Formula; Symmetry; Functional; Result
monoclinic K2Ge3Te5; C2/m; r2SCAN + spin-orbit coupling; "valence spin splitting 0.00 meV; valence spin splitting coefficient α 0.00 eV Å; conduction spin splitting 0.00 meV; conduction spin splitting coefficient α 0.00 eV Å"
tetragonal Y2Sc6O; I4/mmm; r2SCAN; density 3.59 g/cm³